crystal & symmetry & functional & N(E$_F$) [per eV per atom] \\
\hline
TaV$_4$Ru$_5$ & P4/mmm, no. 123 & r2SCAN meta-GGA & 0.91 \\